{"compound": "BeHf4N5", "space_group": "No. 160", "method": "r2SCAN", "formation energy per atom [eV/atom]": -1.7}
{"compound": "mercuric oxide", "space_group": "No. 138", "method": "r2SCAN+rVV10", "formation energy per atom [eV/atom]": -0.4, "measured": "HgO (yellow, orthorhombic, Pnma): formation enthalpy -90.83 kJ/mol (298 K)"}